First-principles data

a-HfO2 with F coverage of 6.7 nm⁻², surface F atom (bonded to 2 Hf; 1.6 Å below the adsorbate-free surface's top heavy atom) beside intact adsorbed WF6, adsorption density 0.84 nm⁻² | r2SCAN on r2SCAN+rVV10 geometries (remark: one small patch, and a learned potential made the glass; the surface is metastable, as it has a lower form; a bond of the surface opens) | ground-state Bader charge of F -0.75 e | Bader atomic charge q(F) in the core-hole final state, hole charge counted 0.00 e